First-principles data

## 3-atom niobium cluster on the (100) surface of copper, most stable structure located, not reacted with the substrate
RPBE results
remark: the same calculation in r2SCAN+rVV10 missed its lab check
energy released per atom when isolated adatoms aggregate into the cluster (positive if exothermic): 1.53 eV
E_(N−1) + E$_1$ − E$_N$ (adsorbed clusters and isolated adatom): 2.02 eV
energy per atom relative to the bulk metal: 1.63 eV
average binding energy per atom of the supported cluster, free-atom reference (positive = bound): 4.76 eV

## 5-atom rhenium cluster on the (111) surface of rhodium, most stable structure located, not reacted with the substrate
DFT-PBEsol results
remark: the same calculation in r2SCAN+rVV10 missed its lab check
energy released per atom when isolated adatoms aggregate into the cluster (positive if exothermic): 1.16 eV
E_(N−1) + E$_1$ − E$_N$ (adsorbed clusters and isolated adatom): 1.71 eV
energy per atom relative to the bulk metal: 1.54 eV
average binding energy per atom of the supported cluster, free-atom reference (positive = bound): 7.25 eV
fragmentation energy, N → 3 + 2 atoms, both fragments adsorbed: 2.27 eV

## 2-atom Au cluster on the bare RuO$_2$(110) surface, most stable structure located, not reacted with the substrate
RPBE results
remark: the same calculation in r2SCAN+rVV10 missed its lab check; the slab's magnetism may be an artefact
energy released per atom when isolated adatoms aggregate into the cluster (positive if exothermic): 0.59 eV
E_(N−1) + E$_1$ − E$_N$ (adsorbed clusters and isolated adatom): 1.18 eV
energy per atom relative to the bulk metal: 0.72 eV
average binding energy per atom of the supported cluster, free-atom reference (positive = bound): 1.74 eV

## 6-atom Zn cluster on Si(100)-(2×1):H with one H on each dimer atom, most stable structure located, not reacted with the substrate
HSE06+D3(BJ)//r²SCAN+rVV10 results
remark: the same calculation in r2SCAN+rVV10 missed its lab check; a larger cell may hold a lower, longer shape; rests on an intact structure that is metastable against reacting with the surface
energy released per atom when isolated adatoms aggregate into the cluster (positive if exothermic): 0.05 eV
average binding energy per atom of the supported cluster, free-atom reference (positive = bound): 0.49 eV
fragmentation energy, N → 4 + 2 atoms, both fragments adsorbed: 0.30 eV

## 5-atom Zn cluster on the bare, p(2×2)-reconstructed Ge(100) surface with buckled dimers, most stable structure located, not reacted with the substrate
DFT-PBEsol results
remark: the same calculation in r2SCAN+rVV10 missed its lab check
energy released per atom when isolated adatoms aggregate into the cluster (positive if exothermic): 0.33 eV
energy per atom relative to the bulk metal: 0.18 eV
average binding energy per atom of the supported cluster, free-atom reference (positive = bound): 1.40 eV
fragmentation energy, N → 3 + 2 atoms, both fragments adsorbed: 0.53 eV

## a 4-atom Bi cluster on monolayer MoSe2, lowest form found, unreacted with the surface
DFT-PBEsol results
remark: the same calculation in r2SCAN+rVV10 missed its lab check; a cluster changed between flat and heaped in this method; the flat form isn't level
energy released per atom when isolated adatoms aggregate into the cluster (positive if exothermic): 2.14 eV
E_(N−1) + E$_1$ − E$_N$ (adsorbed clusters and isolated adatom): 3.53 eV
average binding energy per atom of the supported cluster, free-atom reference (positive = bound): 2.50 eV
fragmentation energy, N → 2 + 2 atoms, both fragments adsorbed: 3.32 eV

## 4-atom Ag nanocluster on W(110) with O occupying threefold hollows in a (2×1) superstructure at 50% of a monolayer, most stable structure located, not reacted with the substrate
RPBE results
remark: the same calculation in r2SCAN+rVV10 missed its lab check; a larger cell may hold a lower, longer shape
energy released per atom when isolated adatoms aggregate into the cluster (positive if exothermic): 0.04 eV
E_(N−1) + E$_1$ − E$_N$ (adsorbed clusters and isolated adatom): -0.11 eV
energy per atom relative to the bulk metal: 0.36 eV
average binding energy per atom of the supported cluster, free-atom reference (positive = bound): 1.65 eV
fragmentation energy, N → 2 + 2 atoms, both fragments adsorbed: -0.11 eV

## Au3 adsorbed on single-layer 1T-SnS$_2$, most stable structure located, not reacted with the substrate
rev-vdW-DF2 results
remark: the same calculation in r2SCAN+rVV10 missed its lab check; a much lower form may have been missed; rests on an intact structure that is metastable against reacting with the surface; the flat form may be barely stable, or a saddle
energy released per atom when isolated adatoms aggregate into the cluster (positive if exothermic): 0.64 eV
E_(N−1) + E$_1$ − E$_N$ (adsorbed clusters and isolated adatom): 1.35 eV

## 2-atom W cluster on the bare GaAs(110) surface, putative ground state, reactive adsorption included
DFT-PBEsol results
remark: the same calculation in r2SCAN+rVV10 missed its lab check; may include a change of the surface itself; an atom lies within the surface; it reacts with the surface, and a lower structure may well be missing
energy released per atom when isolated adatoms aggregate into the cluster (positive if exothermic): 0.61 eV

## cluster of 3 Mo atoms on the bare monoclinic WO$_3$(001) surface, most stable structure located, not reacted with the substrate
rev-vdW-DF2 results
remark: the same calculation in r2SCAN+rVV10 missed its lab check; an atom lies within the surface; may include a change of the surface itself; rests on an intact structure that is metastable against reacting with the surface; a cluster reacted with the surface in this method
energy released per atom when isolated adatoms aggregate into the cluster (positive if exothermic): -0.19 eV

## Sb_2 cluster on 1L-MoTe$_2$, most stable structure located, not reacted with the substrate
DFT-PBEsol results
remark: the same calculation in r2SCAN+rVV10 missed its lab check
energy released per atom when isolated adatoms aggregate into the cluster (positive if exothermic): 1.28 eV
E_(N−1) + E$_1$ − E$_N$ (adsorbed clusters and isolated adatom): 2.56 eV
average binding energy per atom of the supported cluster, free-atom reference (positive = bound): 1.89 eV

## a 3-atom Ni cluster on bare wurtzite ZnO(10-10), lowest form found, unreacted with the surface
DFT-PBEsol results
remark: the same calculation in r2SCAN+rVV10 missed its lab check; the intact adatom is only metastable; rests on an intact structure that is metastable against reacting with the surface; a cluster changed between flat and heaped in this method; the heaped form may be barely stable, or a saddle
energy released per atom when isolated adatoms aggregate into the cluster (positive if exothermic): 0.82 eV
E_(N−1) + E$_1$ − E$_N$ (adsorbed clusters and isolated adatom): 1.47 eV

## a 4-atom Nb cluster on α-cristobalite SiO2(101) with 2.4 OSiMe3 and 2.4 OH per nm², lowest form found, unreacted with the surface
r²SCAN+rVV10 results
remark: this method missed its lab check; an atom lies within the surface; may include a change of the surface itself; rests on an intact structure that is metastable against reacting with the surface
energy released per atom when isolated adatoms aggregate into the cluster (positive if exothermic): 2.53 eV
E_(N−1) + E$_1$ − E$_N$ (adsorbed clusters and isolated adatom): 3.88 eV

## 5-atom Al cluster on clean TiSi$_2$(001) in the C54 structure, most stable structure located, not reacted with the substrate
r²SCAN+rVV10 results
remark: this method missed its lab check; rests on an intact structure that is metastable against reacting with the surface; the thin slab distorts; the surface is metastable, as it has a lower form
energy released per atom when isolated adatoms aggregate into the cluster (positive if exothermic): 0.42 eV
E_(N−1) + E$_1$ − E$_N$ (adsorbed clusters and isolated adatom): 0.45 eV

## 4-atom Re nanocluster on β-Si$_3$N$_4$(10$\bar{1}$0) whose surface holds 4.5 NH$_2$ and 4.5 NH per nm², most stable structure located, not reacted with the substrate
r²SCAN+rVV10 results
remark: this method missed its lab check; may include a change of the surface itself; rests on an intact structure that is metastable against reacting with the surface
energy released per atom when isolated adatoms aggregate into the cluster (positive if exothermic): 3.40 eV
E_(N−1) + E$_1$ − E$_N$ (adsorbed clusters and isolated adatom): 5.44 eV
energy per atom relative to the bulk metal: 3.80 eV
average binding energy per atom of the supported cluster, free-atom reference (positive = bound): 4.16 eV
fragmentation energy, N → 2 + 2 atoms, both fragments adsorbed: 5.55 eV

## Pt4 on θ-TaN(0001) terminated by a full NH layer in place of the next N, most stable structure located, not reacted with the substrate
DFT-PBEsol results
remark: the same calculation in r2SCAN+rVV10 missed its lab check; a larger cell may hold a lower, longer shape; rests on an intact structure that is metastable against reacting with the surface; an idealized termination
energy released per atom when isolated adatoms aggregate into the cluster (positive if exothermic): 1.60 eV
E_(N−1) + E$_1$ − E$_N$ (adsorbed clusters and isolated adatom): 2.19 eV
energy per atom relative to the bulk metal: 2.55 eV
fragmentation energy, N → 2 + 2 atoms, both fragments adsorbed: 2.51 eV

## cobalt 3-mer on clean bixbyite In$_2$O$_3$(111), putative ground state, reactive adsorption included
rev-vdW-DF2 results
remark: the same calculation in r2SCAN+rVV10 missed its lab check; it reacts with the surface, and a lower structure may well be missing; its magnetic state differs between methods
energy released per atom when isolated adatoms aggregate into the cluster (positive if exothermic): 0.33 eV
energy per atom relative to the bulk metal: 1.19 eV
average binding energy per atom of the supported cluster, free-atom reference (positive = bound): 3.98 eV

## Mn5 adsorbed on single-layer 1T-HfS$_2$, most stable structure located, not reacted with the substrate
r²SCAN+rVV10 results
remark: this method missed its lab check
energy released per atom when isolated adatoms aggregate into the cluster (positive if exothermic): -0.13 eV
E_(N−1) + E$_1$ − E$_N$ (adsorbed clusters and isolated adatom): 0.15 eV
average binding energy per atom of the supported cluster, free-atom reference (positive = bound): 2.27 eV
fragmentation energy, N → 3 + 2 atoms, both fragments adsorbed: 0.72 eV

## a 6-atom Mn cluster on bare InP(110), lowest form found, unreacted with the surface
HSE06+D3(BJ)//r²SCAN+rVV10 results
remark: the same calculation in r2SCAN+rVV10 missed its lab check; the intact adatom is only metastable; a larger cell may hold a lower, longer shape; rests on an intact structure that is metastable against reacting with the surface; the program warned about an electronic state; the flat form isn't level
energy released per atom when isolated adatoms aggregate into the cluster (positive if exothermic): 0.18 eV

## Ti_6 cluster on 1L-MoS$_2$, most stable structure located, not reacted with the substrate
rev-vdW-DF2 results
remark: the same calculation in r2SCAN+rVV10 missed its lab check; the intact adatom is only metastable; rests on an intact structure that is metastable against reacting with the surface
energy released per atom when isolated adatoms aggregate into the cluster (positive if exothermic): 1.25 eV
E_(N−1) + E$_1$ − E$_N$ (adsorbed clusters and isolated adatom): 1.34 eV

## 2-atom Nb cluster on the bare AlN(10$\bar{1}$0) surface, most stable structure located, not reacted with the substrate
rev-vdW-DF2 results
remark: the same calculation in r2SCAN+rVV10 missed its lab check
energy released per atom when isolated adatoms aggregate into the cluster (positive if exothermic): 0.69 eV
E_(N−1) + E$_1$ − E$_N$ (adsorbed clusters and isolated adatom): 1.39 eV
energy per atom relative to the bulk metal: 2.47 eV

## Zn_2 supported on single-layer h-BN, most stable structure located, not reacted with the substrate
HSE06+D3(BJ)//r²SCAN+rVV10 results
remark: the same calculation in r2SCAN+rVV10 missed its lab check
energy released per atom when isolated adatoms aggregate into the cluster (positive if exothermic): 0.04 eV
E_(N−1) + E$_1$ − E$_N$ (adsorbed clusters and isolated adatom): 0.09 eV
average binding energy per atom of the supported cluster, free-atom reference (positive = bound): 0.27 eV

## 4-atom bismuth cluster on the (111) surface of iridium, most stable structure located, not reacted with the substrate
r²SCAN+rVV10 results
remark: this method missed its lab check
energy released per atom when isolated adatoms aggregate into the cluster (positive if exothermic): -0.14 eV
E_(N−1) + E$_1$ − E$_N$ (adsorbed clusters and isolated adatom): -0.28 eV
average binding energy per atom of the supported cluster, free-atom reference (positive = bound): 4.24 eV
fragmentation energy, N → 2 + 2 atoms, both fragments adsorbed: -0.39 eV

## 6-atom Bi cluster on hydroxylated α-Al$_2$O$_3$(0001), with 15.3 bridging OH per nm², most stable structure located, not reacted with the substrate
r²SCAN+rVV10 results
remark: this method missed its lab check
energy released per atom when isolated adatoms aggregate into the cluster (positive if exothermic): 1.81 eV
E_(N−1) + E$_1$ − E$_N$ (adsorbed clusters and isolated adatom): 2.24 eV
average binding energy per atom of the supported cluster, free-atom reference (positive = bound): 2.10 eV
fragmentation energy, N → 4 + 2 atoms, both fragments adsorbed: 1.12 eV
fragmentation energy, N → 3 + 3 atoms, both fragments adsorbed: 1.88 eV